Simulation summary

- 2H delafossite YCuO2, -4.5% (0001) biaxial strain, out-of-plane dimension fixed: GW (G0W0@r2SCAN) computed minimum vertical band gap 3.639 eV, median ħω of optical transitions 7.961 eV
- Be5Fe (space group #216), -3% uniaxial strain parallel to [001]: TM DOS within ~0.2 eV of EF 0.499 states/eV per atom, electron spin polarization in an energy window around EF -64.51 %, largest local magnetic moment (spin contribution) 1.441 μB, E_strain 5.849 meV/atom, tension-positive uniaxial stress -7.795 GPa